Simulation summary

ordered Hf0.5Ti0.5O2 (space group C2/m, #12); PBEsol; min. Ti–1NN distance: 1.929 Å; longest Ti–X distance (X = first-shell neighbor): 1.981 Å